LiMnAsO4 (I-4) was studied in PBE, where its calculated band-gap energy equals 1.33 eV.
Ba2TiRuO6 (Fm-3m) was studied in SevenNet-l3i5 (machine-learned potential), where its formation energy per atom equals -2.42 eV atom⁻¹.
Within RPBE, Co2Pt2GeSi3 (Pm) is found to have a formation energy per atom of -0.49 eV atom⁻¹.
tetragonal LaC2 (I4/mmm) was studied in r2SCAN, where its lowest optical phonon frequency at Γ (imaginary shown as negative) equals 277.9 cm⁻¹.
Ba2PSbO6 (Fm-3m) was studied in PBE, where its B_0 equals 137 GPa.
InGaSe2Te (P3m1) was studied in LDA, where its volume equals 24.2 Å^3/atom.
Ta2Nb2MoC5 (Imm2) was studied in BLYP, where its density of states N(E) averaged over approximately E_F ± 0.2 eV equals 0.439 states/eV per atom.
InGa2AlSe4 (P3m1) (biaxial ε_∥ = +2%, (0001) plane) was studied in PBE+D4, where its direction-averaged hole mass m_h (harmonic mean) equals 0.176 m_e.